We ran r²SCAN+U+rVV10 on trigonal KPbVCl₆ (P312) and found that its effective density of states in the valence band at 300 K is 9.2e+19 cm^-3, its E(VB) − E(VB−1) in the spin channel of the valence-band maximum is 0.29 eV and its ΔE to VB top of opposite spin is 0.75 eV. We ran r²SCAN+U on trigonal NaMo(SO₄)₂ (P3̄) and found that its effective density of states in the valence band at 300 K is 2.3e+21 cm^-3, its E(VB) − E(VB−1) in the spin channel of the valence-band maximum is 0.32 eV and its ΔE to VB top of opposite spin is 1.27 eV. We ran DFT-r2SCAN on monoclinic Na₃BiCr₂S₆ (C2/m) and found that its effective density of states in the valence band at 300 K is 8.3e+19 cm^-3, its E(VB) − E(VB−1) in the spin channel of the valence-band maximum is 0.91 eV and its ΔE to VB top of opposite spin is 0.55 eV. When trigonal RbCaCrCl₆ (P3̄1c) is calculated with r²SCAN+U+rVV10, the effective density of states in the valence band at 300 K is 8e+20 cm^-3, the E(VB) − E(VB−1) in the spin channel of the valence-band maximum is 0.00 eV and the ΔE to VB top of opposite spin is 0.28 eV. When monoclinic Rb₂YPuSe₄ (P2/m) is calculated with r²SCAN+rVV10, the effective density of states in the valence band at 300 K is 1.4e+19 cm^-3, the E(VB) − E(VB−1) in the spin channel of the valence-band maximum is 0.21 eV and the ΔE to VB top of opposite spin is 1.22 eV. We ran r²SCAN+U on rhombohedral Ni₃PoO₆ (R3) and found that its effective density of states in the valence band at 300 K is 1.4e+20 cm^-3, its E(VB) − E(VB−1) in the spin channel of the valence-band maximum is 0.04 eV and its ΔE to VB top of opposite spin is 0.16 eV. We ran r²SCAN+rVV10 on Cs3NaU3Se8 (R-3m) and found that its effective density of states in the valence band at 300 K is 3.8e+20 cm^-3, its E(VB) − E(VB−1) in the spin channel of the valence-band maximum is 0.00 eV and its ΔE to VB top of opposite spin is 1.02 eV. When monoclinic Y₂V₃O₉ (P2₁) is calculated with r²SCAN+U, the effective density of states in the valence band at 300 K is 8.9e+20 cm^-3, the E(VB) − E(VB−1) in the spin channel of the valence-band maximum is 0.00 eV and the ΔE to VB top of opposite spin is 1.69 eV. We ran DFT-r2SCAN on monoclinic EuCdB₅O₁₀ (P2₁/c) and found that its effective density of states in the valence band at 300 K is 1e+21 cm^-3, its E(VB) − E(VB−1) in the spin channel of the valence-band maximum is 0.00 eV and its ΔE to VB top of opposite spin is 0.04 eV. When monoclinic Gd₁₁Y₅O₂₄ (C2) is calculated with DFT-r2SCAN, the effective density of states in the valence band at 300 K is 6.9e+20 cm^-3, the E(VB) − E(VB−1) in the spin channel of the valence-band maximum is 0.00 eV and the ΔE to VB top of opposite spin is 0.02 eV. We ran r²SCAN+U on MgV5O12 (P1) and found that its effective density of states in the valence band at 300 K is 3.8e+20 cm^-3, its E(VB) − E(VB−1) in the spin channel of the valence-band maximum is 0.06 eV and its ΔE to VB top of opposite spin is 1.69 eV. When orthorhombic Ca₂PaPuO₈ (Cmmm) is calculated with DFT-r2SCAN, the effective density of states in the valence band at 300 K is 1.7e+20 cm^-3, the E(VB) − E(VB−1) in the spin channel of the valence-band maximum is 0.34 eV and the ΔE to VB top of opposite spin is 0.01 eV.